Computed values

When tetragonal Zr2GeAsTe2 in P-4m2, #115 is calculated with DFT-PBEsol, the density of states within about 0.2 eV of the Fermi level is 0.312 states/eV per atom.
We ran DFT (r2SCAN) on trigonal TaGe in P3m1, #156 (remark: doubtful: it relaxed to a cell whose proportions differ from the given one's by over 8%) and found that its density of states within about 0.2 eV of the Fermi level is 0.553 states/eV per atom.